At the r2SCAN+U shifted to the HSE06 gap level, Tl2Nb6VCl18 in R-3 shows a refractive index perpendicular to the c axis at 589 nm of 2.10 and a n (E ∥ c, λ = 589 nm) of 2.18. According to r2SCAN, GaHfIrRh in I-4m2 has a calculated band-gap energy of 0.00 eV.